Calculations on the orthorhombic ordered Rb₁.₅Na₀.₅Te(141) surface in Ibam with r2SCAN (remark: perhaps lowered by a distortion) yield a surface energy of 0.2 J/m2.

With r2SCAN, we obtain for the orthorhombic Nb1 Pd7(110) surface in Cmmm a surface energy of 1.8 J/m2.

With r2SCAN, we obtain for the orthorhombic Cu4 Ho1 Ni1(041) surface in Cmmm (spin-restricted) a surface energy of 1.7 J/m2.

Calculations on the monoclinic O8 Sc2 V3(111̄) surface in C2 with r2SCAN (remark: may be polar) yield a surface energy of 0.9 J/m2.

Calculations on the (310) surface of YZr4N5 in I4/m with r2SCAN yield a surface energy of 1.5 J/m2.

Calculations on the rhombohedral Bi6 O12 Te1(101̄0) surface in R3̄ with r²SCAN+rVV10 yield a surface energy of 0.5 J/m2.

Calculations on the stannite Cu₂HgSnTe₄(112) surface with r²SCAN+rVV10 yield a surface energy of 0.5 J/m2.

Calculations on the orthorhombic Co1 Mg1 Ni1(010) surface in Imma with r2SCAN yield a surface energy of 1.9 J/m2.